NiPd₄Hg₃ (P4/mmm) | r2SCAN | mass per unit volume: 13.79 g/cm³ | cohesive energy (E_coh): 2.95 eV per atom | density of states at the Fermi level: 0.419 per eV per atom
Nb8Fe15Ru (R-3m) | PBEsol (remark: the magnetic order is undecided) | net magnetization: 0.00 Bohr magnetons per atom
ZrTi₂Nb (F4̄3m) | r2SCAN | mass per unit volume: 6.10 g/cm³ | formation energy ΔEcp relative to the most competing phases: 103 meV atom⁻¹ | cohesive energy (E_coh): 5.27 eV per atom | density of states at the Fermi level: 1.43 per eV per atom
BaV₁₀O₁₇ (C2/c) | r2SCAN+U (remark: the magnetic order is undecided) | net magnetization: 0.36 Bohr magnetons per atom
Zr₈Cr₇Si₁₅ (C2) | r2SCAN | mean atomic volume: 15.2 Å^3/atom
CoGe₇ (R3̄m) | r2SCAN | mean atomic volume: 20.3 Å^3/atom
chalcopyrite BeCN₂ | diffusion Monte Carlo on cohesion (with LDA's fixed nodes) | DMC atomization energy per atom: 5.64 eV per atom
La5Cr5O14 (C2/c), (251) surface | r2SCAN+U | surface energy per unit area: 1.45 J/m²
Fe₄CoPd₆Pt₇ (Pmm2) | r2SCAN | mass per unit volume: 14.67 g/cm³ | formation energy ΔEcp relative to the most competing phases: 10 meV atom⁻¹ | cohesive energy (E_coh): 5.10 eV per atom | density of states at the Fermi level: 0.57 per eV per atom
Pd₃RhSe₄ (P2/m) | r2SCAN (remark: the magnetic order is undecided) | net magnetization: 0.05 Bohr magnetons per atom
CuFeSc₂O₅ (P6̄m2) | r2SCAN | energy lowering from the most stable collinear to a non-collinear spin structure: 14.5 meV per magnetic atom | energy gain of noncollinear order at fixed geometry: 24.3 meV per magnetic atom | E(lowest coplanar or collinear) − E(noncoplanar): 0.0 meV per magnetic atom | energy gain ΔE of the lowest spin order identified, collinear or noncollinear, vs. the candidate's own order: 14.5 meV per magnetic atom | angle between the closest noncollinear magnetic moments: 120 ° | net magnetization per magnetic atom after relaxation of the spin directions: 0.00 Bohr magnetons
AlIrO₃ (R3m) | r2SCAN | mass per unit volume: 8.85 g/cm³ | formation energy ΔEcp relative to the most competing phases: 156 meV atom⁻¹ | cohesive energy (E_coh): 5.77 eV per atom